Au5InGe in P4/mmm; r2SCAN meta-GGA; NN Au–Ge separation: 2.65 Å; distance between nearest gold atoms: 2.93 Å; NN Au–In separation: 2.93 Å
PaHI2 in R3m; r2SCAN+rVV10; NN Pa–H separation: 2.30 Å; NN Pa–I separation: 3.21 Å
Tl2ReBr2F4 in C2/m; r2SCAN+rVV10; NN Re–F separation: 1.96 Å; NN Re–Br separation: 2.52 Å; NN Tl–F separation: 2.81 Å
C11H11FN2O in P2_1; r2SCAN+rVV10; NN H–O separation: 1.00 Å; NN C–H separation: 1.08 Å; NN C–N separation: 1.32 Å; NN C–F separation: 1.36 Å; distance between nearest carbon atoms: 1.37 Å